First-principles data

Mo₃TiCN₃ (P3m1) by GGA-PBEsol -> formation energy -0.83 eV per atom
Pb3C2Ge (P63mc) by r²SCAN -> formation energy 1.13 eV per atom
ZrWSi₂ (Pmc2₁) by LAK (remark: doubtful: it includes the strain energy of another functional's geometry) -> formation energy -0.27 eV per atom
GaIn₂ScO₆ (R3) by LDA -> formation energy -2.38 eV per atom
ordered Cs₀.₅Na₁.₅MnF₆ (P4̄m2) by PBE+U -> formation energy -2.79 eV per atom
C49 HfSi₂ (Cmcm) by GGA-PBEsol -> formation energy -0.66 eV per atom
Sn₆O (P3̄1m) by SevenNet-0 (machine-learned potential) -> formation energy -0.20 eV per atom
Gd2Ti6Fe8Ge3 (R-3m) by PBE+U -> formation energy -0.18 eV per atom
TiSnPb₂O₆ (P4mm) by GGA-PBEsol -> formation energy -1.95 eV per atom
ordered Ga₀.₂Al₀.₈P (Imm2) by PET-MAD-S 1.6+D3(BJ) (machine-learned potential) -> formation energy -0.68 eV per atom
NbScAs₂ (P6̄m2) by GGA-PBEsol -> formation energy -0.96 eV per atom
Ba2FeTaO6 (P4/mmm) by GGA-PBEsol -> formation energy -2.62 eV per atom
W4Mo (R-3m) by PET-OMAD-S (machine-learned potential) -> formation energy 0.00 eV per atom
HfCoB (P-62m) by r²SCAN (remark: doubtful: it includes the strain energy of another functional's geometry) -> formation energy -0.63 eV per atom
Mn₂AsPO₈ (Pc) by PBE+U -> formation energy -2.03 eV per atom
Nb4VC5 (R-3m) by PET-OMAD-S (machine-learned potential) -> formation energy -0.58 eV per atom